Computed values

* rearranged clean β-Si3N4(0001) + 4.0 Cl(ads) per nm², reaction 1/2 Cl2(g) → Cl(surface), 1.50 nm² cell: HSE06//r2SCAN+rVV10 (remark: not checked against measurements; a rebuilt layer, which a real surface needn't reach; its edge-sharing tetrahedra may be unusually reactive) mean reaction energy (from zero up to this coverage) -2.25 eV, mean reaction energy (from 2.7 per nm² up to this coverage) -2.64 eV
* gaseous P(OMe)3, name: trimethoxyphosphine: G0W0@ωB97X-D3(BJ)//ωB97X-D3(BJ) binding energy of occupied level 7 (counted from the highest, with levels of like energy grouped) 13.2 eV, binding energy of occupied level 8 (counted from the highest, with levels of like energy grouped) 15.1 eV, binding energy of occupied level 9 (counted from the highest, with levels of like energy grouped) 15.4 eV, binding energy of occupied level 10 (counted from the highest, with levels of like energy grouped) 15.8 eV, binding energy of occupied level 11 (counted from the highest, with levels of like energy grouped) 16.0 eV, binding energy of occupied level 12 (counted from the highest, with levels of like energy grouped) 16.4 eV
* aqueous cleavage of the Si-Si bond of SiH(NH2)2-SiH3 (a cluster model of silicon-rich nitride) by F⁻, 3 further explicit waters, etchant at 1 mol/L, associative path: LC-ωPBE-D3(BJ)/SMD//B3LYP-D4 (remark: this method missed its lab check) Gibbs energy of the product complex relative to the separated reactants (25 °C) -64.7 kJ/mol
* TiSi (titanium monosilicide) in Pnma, aluminum-on-silicon substitution: RPBE on r2SCAN geometries (remark: not checked against measurements) solution energy (against bulk Al and bulk Si) 0.83 eV
* HfO2 (hafnium oxide) in Pca21, zirconium-on-hafnium substitution paired with a silicon-on-hafnium substitution, charge +1, spin 1/2, about C1 symmetry: r2SCAN on HSE06 geometries (remark: the electron may be partly the host's own) net spin on all the Hf atoms -0.01 electrons, net spin on all the O atoms 1.02 electrons, net spin on all the Si atoms -0.01 electrons, net spin on all the Zr atoms 0.00 electrons
* interface-adjacent H interstitial in the Si3N4/GaN(1-100) heterostructure, 4.6 Å into the amorphous Si3N4 from interface 2, bonded to 1 N at charge +1, bonded to 1 Si at charge -1: DFT-r2SCAN (remark: one site in one model; a metastable level in HSE06; the same calculation in HSE06 missed its lab check) transition level above valence band of GaN (0/-1) 1.09 eV
* GaP (gallium phosphide) in F-43m, Cu interstitial at the P-core Lomer dislocation, Burgers vector 1/2⟨110⟩, line along ⟨110⟩, glide plane (001), core structure: 5/7 ring, one defect per 15.4 Å of line: DFT-r2SCAN (remark: the crystal between the cell's cores is strongly sheared) distance from Cu to its nearest atom (at the core, charge -1) 2.28 Å, Löwdin charge of Cu (at the core, charge -1) 0.76 e, distance of its best site from the core's centre (charge -1) 3.0 Å, excess Voronoi volume of its best site in the clean core (charge -1) 6.2 %
* reaction IrCl(CO)3* + Zn* → Ir(CO)3* + ZnCl* on Ir(111) precovered with 15.5 Zn per nm², 1.03 nm² cell: rev-vdW-DF2 (remark: this method missed its lab check on clean surfaces' barriers; it may split as it lands; the barrier may be too low, as DFT didn't follow the whole path; DFT didn't follow the whole path) activation barrier from the separately adsorbed reactants 0.14 eV
* low-density a-InGaZnO4 model with ρ = 5.53 g·cm⁻³, O atom (of a hydroxyl; neighbours In at 2.13 Å (which has 6 O), In at 2.13 Å (5 O); H at 0.972 Å; 0.97 Å from the defect) at interstitial H (charge +1; as a hydroxyl; nearest metals In at 2.6 Å, In at 2.7 Å, Zn at 2.8 Å, Zn at 3.0 Å and In at 3.1 Å): r2SCAN with half a core hole (remark: such values missed their lab check; a learned potential made the glass) shift of the onset of the O K-edge absorption (relative to the same atom without the defect) 2.45 eV, shift of the centroid of the O K-edge absorption (relative to the same atom without the defect) 1.53 eV
* amorphous InZnO_x (In/Zn = 1/1), O atom (bonded to 3 In and 2 Zn; 2.92 Å from the defect) at interstitial H (charge -1; as a hydroxyl; nearest metals Zn at 2.3 Å, Zn at 2.5 Å, In at 2.8 Å, Zn at 3.3 Å and In at 3.3 Å): DFT-r2SCAN (remark: not checked against measurements; a learned potential made the glass; it may ionize in a larger cell; metals trap two of the electrons, and in HSE06 such forms are almost never as stable as charge +1; without the cell's charged background, about 0.2 eV higher per unit of positive charge; with the core hole its sign may differ) initial-state O 1s binding-energy shift (relative to its element's mean in the defect-free film) -0.17 eV, initial-state O 1s binding-energy shift (relative to the same atom without the defect) -0.02 eV
* the reaction Ta((CH3)3CN)(N(CH3)2)3(NH)* → Ta((CH3)3CN)(N(CH3)2)2(NH)* + N(CH3)2* on N-terminated ε-TaN(10-11): harmonic transition-state theory on RPBE//rev-vdW-DF2 log10 of the forward rate constant in s⁻¹ (200 °C) 4.4, log10 of the forward rate constant in s⁻¹ (300 °C) 5.9, log10 of the forward rate constant in s⁻¹ (400 °C) 6.9, log10 of the backward rate constant in s⁻¹ (300 °C, per site at unit coverages) -11.4
* a parallel bilayer of CdCl2 in AbC BcA stacking, sites lettered from the bottom, anions in capitals: rev-vdW-DF2 (remark: not checked against measurements) valence band maximum relative to the vacuum above -8.104 eV, conduction band minimum relative to the vacuum above -4.473 eV
* NaCl (sodium chloride) in Fm-3m, decohesion between adjacent (100) planes, cut between atomic planes 2.80 Å apart, with Na and Cl outermost on both sides: DFT-r2SCAN (remark: on a k-mesh that may miss the band edges) computed band gap (at a rigid opening of 0.39 Å) 5.89 eV
* amorphous 2:1:3 indium-gallium-zinc oxide, O atom (neighbours Zn at 2.06 Å (which has 4 O), Zn at 2.13 Å (5 O), In at 2.14 Å (5 O), In at 2.16 Å (6 O)), defect-free, quenched sample 4, 1 eV broadening, energy scale calibrated to ZnO's measured peak: LAK with a full core hole on r2SCAN geometries (remark: such values missed their lab check; a learned potential made the glass) onset of the O K-edge absorption (where the cross-section reaches 0.25 Mb) 531.03 eV, centroid of the O K-edge absorption (over 528 to 548 eV) 538.38 eV, peak energy of the O K-edge absorption (1st of 3 peaks) 532.4 eV, peak energy of the O K-edge absorption (2nd of 3 peaks) 538.0 eV, peak energy of the O K-edge absorption (3rd of 3 peaks) 540.3 eV
* bare Pd(111) surface, Ti atom (in C6H18N3Ti; bonded to 3 N, and to 3 Pd of the surface) of the adsorbed product of the step Ti(NMe2)4 → Ti(NMe2)3* + NMe2*, coverage 0.95 per nm²: r2SCAN+rVV10 (remark: the product may have lower forms) shortest bond length Ti-N 1.91 Å, longest bond length Ti-N 2.01 Å, shortest bond length Ti-Pd (to the surface) 2.43 Å, longest bond length Ti-Pd (to the surface) 2.66 Å, height above the adsorbate-free surface's top heavy atom 2.1 Å
* initially adsorbate-free TiN(100) slab with H added at an areal density of 11.2 nm⁻², recoil ejection of NH3 from the surface, kick along the outward normal to the group NH3 as a whole, which has 1 N-Ti bond to the surface and whose N lies 0.49 Å below the highest atom, 0.71 nm² cell at 0 K, one trajectory after a recoil of 1.129 eV: r2SCAN molecular dynamics (remark: may be off, as the trajectory didn't conserve energy well) kinetic energy of the NH3 along the normal (at 16.3 fs) 0.76 eV, kinetic energy of the NH3 along the normal (at 34.3 fs) 0.44 eV, kinetic energy of the NH3 along the normal (at 61.3 fs) 0.26 eV, kinetic energy of the NH3 along the normal (at 92.8 fs) 0.20 eV, kinetic energy of the NH3 along the normal (at 127.3 fs) 0.17 eV
* amorphous InGaO_x (In/Ga = 1/2), O atom (bonded to 2 In and 1 Ga; 3.13 Å from the defect) at an O vacancy (charge 0; the missing O was bonded to 3 In and 1 Ga; nearest metals Ga at 1.8 Å, In at 2.0 Å, In at 2.0 Å, In at 2.8 Å and In at 3.6 Å): DFT-r2SCAN (remark: such values missed their lab check; a learned potential made the glass) quadrupole coupling C_Q of ¹⁷O 5.56 MHz, field-gradient asymmetry η 0.50
* amorphous In-Ga-Zn oxide (In:Ga:Zn = 2:3:1), Ga atom (bonded to 5 O; 3.90 Å from the defect) at interstitial H (charge +1; as a hydroxyl; nearest metals Ga at 2.5 Å, In at 2.6 Å, Ga at 2.7 Å, In at 2.9 Å and Ga at 2.9 Å): LAK on r2SCAN geometries (remark: such values missed their lab check; a learned potential made the glass) quadrupole coupling C_Q of ⁷¹Ga -9.9 MHz
* aqueous-phase silicon–nitrogen bond scission by H2F3⁻ in silicon oxynitride modeled as the Si(OSiH3)(NH2)2-NHSiH3 cluster, 3 further explicit waters, etchant at 1 mol/L, associative path: LC-ωPBE-D3(BJ)/SMD//B3LYP-D4 (remark: this method missed its lab check; the change with temperature is unreliable; probably overstates the barrier, as another protonated group would leave first; ωB97M-V's Si-N barriers are far below those from measured etch rates) log10 of the Eyring rate per bond in s⁻¹ (80 °C, 1 mol/L of etchant) 3.6
* amorphous InZnO_x (In/Zn = 1/5), O atom (bonded to 2 In and 2 Zn; 2.96 Å from the defect) at interstitial H (charge +1; as a hydroxyl; nearest metals Zn at 2.2 Å, Zn at 2.3 Å, Zn at 2.4 Å, Zn at 2.5 Å and Zn at 2.6 Å): LAK on r2SCAN geometries (remark: such values missed their lab check; a learned potential made the glass) quadrupole coupling C_Q of ¹⁷O 2.10 MHz
* monoclinic zirconia, gallium-on-zirconium substitution paired with a chlorine-on-oxygen substitution, charge +1, spin 1/2, on the O site with 3 Zr at a mean 2.09 Å, about C1 symmetry, nucleus: O with 2 Zr at 2.05 to 2.11 Å and 1 O at 2.26 Å, with the most spin: DFT-HSE06 (remark: this charge is never the stable one) net p spin on the atom (in its PAW sphere) 0.540 electrons
* amorphous SiO2 with 4.1 OH groups/nm², surface O atom (bonded to Si, and to N of the adsorbate; 1.1 Å below the adsorbate-free surface's top heavy atom) beside adsorbed atomic N, coverage 0.69 per nm²: PBEsol ΔSCF on r2SCAN+rVV10 geometries (remark: its lab check passed, but had no case like this; one small patch, and a learned potential made the glass; the surface is metastable, as it has a lower form; a bond of the surface opens) core-level O 1s binding energy (from the vacuum level of the adsorbate-free surface, calibrated to one measured line) 539.28 eV, core-level O 1s binding-energy shift (relative to the substrate's own line) 1.12 eV
* amorphous InGaO_x (In/Ga = 3/1), O atom (bonded to 2 In and 1 Ga; 3.07 Å from the defect) at interstitial H (charge -1; as H on metal; nearest metals Ga at 1.6 Å, Ga at 2.9 Å, In at 2.9 Å, In at 3.0 Å and Ga at 3.2 Å): DFT-r2SCAN (remark: such values missed their lab check; a learned potential made the glass; usually not the lowest form at this charge) quadrupole coupling C_Q of ¹⁷O 5.33 MHz, field-gradient asymmetry η 0.48
* Si0.5Ge0.5(100)-p(2×2) (clean, asymmetric-dimer model), C atom (in C8H13Pt; bonded to H and 2 C; C-C 1.37 to 1.42 Å) of reacted Pt(MeCp)Me3 (split into C8H13Pt (on Ge and Si) and CH3 (on Si)), coverage 0.82 per nm²: HSE06 ΔSCF on r2SCAN+rVV10 geometries (remark: not checked against measurements; one random arrangement of the alloy; other products may be lower; less sure, as electrons probably drifted into a level that the hole pulls down) core-level C 1s binding-energy shift (relative to C bonded to H, 2 C and Pt in gaseous Pt(MeCp)Me3, C-C 1.43 Å, C-Pt 2.33 Å) -0.66 eV
* transition state of the gas-phase ligand exchange Cu(acac)2 + SiH2I2 → Cu(acac)I + SiH2IOC(CH3)(CHC(CH3)(O)), doublet path; acac: acetylacetonate: ωB97X-D3(BJ) Cu-O distance (breaking bond) 1.92 Å, Cu-O Mayer bond order (breaking bond) 1.08, Si-I distance (breaking bond) 2.50 Å, Si-I Mayer bond order (breaking bond) 1.04, Cu-I distance (forming bond) 3.14 Å, Cu-I Mayer bond order (forming bond) 0.12
* amorphous InZnO_x (In/Zn = 1/2), Zn atom (bonded to 4 O at 1.93 to 2.00 Å), defect-free, quenched sample 3: DFT-r2SCAN (remark: such values missed their lab check; a learned potential made the glass) quadrupole coupling C_Q of ⁶⁷Zn 17.3 MHz, field-gradient asymmetry η 0.38
* Hf0.25Zr0.75O2 in the tetragonal P42/nmc structure with Ca replacing 6.25% of the cations, charge-balanced by vacancies on 3.12% of the O sites, stress-free, one quasi-random Zr23Hf7Ca2O62 cell: DFT (LDA) (remark: not checked against measurements; the tetragonal cell is distorted, and is tetragonal only on average) shortest edge of the pseudocubic cell 5.058 Å, middle edge of the pseudocubic cell 5.062 Å, longest edge of the pseudocubic cell 5.097 Å
* gaseous Cu(vtms), name: (vinyltrimethylsilane)copper: binary-encounter-Bethe (BEB) theory on G0W0 levels//ωB97X-D3(BJ) (remark: not checked against measurements) total electron-impact ionization cross section at 50 eV 22.2 Å², total electron-impact ionization cross section at 70 eV 23.2 Å², total electron-impact ionization cross section at 100 eV 22.5 Å², total electron-impact ionization cross section at 200 eV 18.2 Å², total electron-impact ionization cross section at 500 eV 11.2 Å², total electron-impact ionization cross section at 1000 eV 6.95 Å²
* Sc-terminated ScSi(010) surface with one Sc atom at 4.8 Å depth replaced by In, axes c < a < b: rev-vdW-DF2 (remark: this method missed its lab check on pure metals) substitution energy (In taken from gaseous InH3 minus 3/2 H2, Sc returned to solid Sc) 0.72 eV
* product adduct in the gas-phase ligand-exchange reaction of HfH(CH3O)3 with AlH3 to give HfH2(CH3O)2 and AlH2(CH3O), singlet: ωB97X-D3(BJ) Hf-O distance (bond that the reaction breaks) 2.16 Å, Hf-O Mayer bond order (bond that the reaction breaks) 0.47, Al-H distance (bond that the reaction breaks) 4.11 Å, Al-H Mayer bond order (bond that the reaction breaks) 0.00, Hf-H distance (bond that the reaction forms) 1.87 Å, Hf-H Mayer bond order (bond that the reaction forms) 0.98
* Mo(110)-(2×1)-O, 0.5 ML O in threefold hollow sites, one impact of a neutral 25 eV Kr atom, incident along the normal, on a line that passes 0.97 Å from Mo 0.1 Å below the top and 1.70 Å from Mo at the top, slab at 0 K, depths below the host's highest atom, negative above it: r2SCAN molecular dynamics (remark: one trajectory, not a mean) distance from the projectile to its nearest atom (at 1.3 fs) 3.85 Å, distance from the projectile to its nearest atom (at 9.8 fs) 3.37 Å, distance from the projectile to its nearest atom (at 18.4 fs) 2.96 Å, distance from the projectile to its nearest atom (at 27.1 fs) 2.45 Å, distance from the projectile to its nearest atom (at 36.3 fs) 1.92 Å, distance from the projectile to its nearest atom (at 40.7 fs) 1.80 Å
* clean InN(0001)-2×2 with In adatoms, neutral Be atom on In's site, 1.30 nm² cell: r2SCAN+rVV10 (remark: includes a rearrangement of the surface; the polar slab has an unscreened field; the reference's carrier lies at the surface, so it depends on that one's depth) Bader charge of the Be atom (in an adatom's place) 1.25 e